First-principles data

Within HSE06 (VASP, on a learned potential's structure), Si hopping along O-Si⁴⁺-O in amorphous SiO2, model A (around 40: Si-O-Si 128° and 128°) is found to have a ΔEf referenced to the same atom in the Si crystal of 8.97 eV.
Ge migration along Si⁴⁺-O-Si⁴⁺ in amorphous SiO2 containing an oxygen vacancy (across site 28, Si-O-Si angle 136°) was studied in r2SCAN (VASP, relaxed, arrangements: 3), where its ΔEf referenced to the same atom in the Si crystal equals 4.60 eV.